Simulation summary

Task: estimate the r2SCAN meta-GGA result for a V$_{4}$WIr$_{5}$(110) slab (space group P4/mmm) (5.8 Å thick film).
Answer: density of states within about 0.2 eV of the Fermi level 1.068 states/eV per atom

Task: estimate the HSE06 hybrid DFT result for a HfAu$_{5}$(100) slab (space group C2/m) (13.2 Å thick film).
Answer: density of states within about 0.2 eV of the Fermi level 0.363 states/eV per atom

Task: estimate the SOGGA result for Ag6InAl (space group R-3).
Answer: density of states within about 0.2 eV of the Fermi level 0.241 states/eV per atom

Q: What does HSE06 hybrid DFT give for an IrZnIn$_{2}$(11$\bar{2}$0) slab (space group P6$_{3}$/mmc) (11.1 Å thick film)?
A: The density of states within about 0.2 eV of the Fermi level is 0.299 states/eV per atom.

Q: What does r2SCAN+SOC give for Sc$_{3}$Pt$_{2}$Ag$_{3}$ (space group P$\bar{6}$2m)?
A: The density of states within about 0.2 eV of the Fermi level is 0.653 states/eV per atom.

Q: What does DFT (PBEsol) give for a film, in (010) orientation, of Mg$_{3}$In$_{2}$Ga (t$_{film}$ ≈ 14 Å, surface ∥ parent {110}_tet, Al replacing the outermost Ga) (remark: doubtful)?
A: The density of states within about 0.2 eV of the Fermi level is 0.435 states/eV per atom.

Task: estimate the DFT (PBEsol) result for a Pt$_{8}$Sn(100) slab (space group I4/mmm) (8.4 Å thick film) (remark: doubtful).
Answer: density of states within about 0.2 eV of the Fermi level 1.218 states/eV per atom

Q: What does HSE06 hybrid DFT give for a LaAgZn$_{2}$(100) slab (space group Pnma) (10.5 Å thick film)?
A: The density of states within about 0.2 eV of the Fermi level is 0.527 states/eV per atom.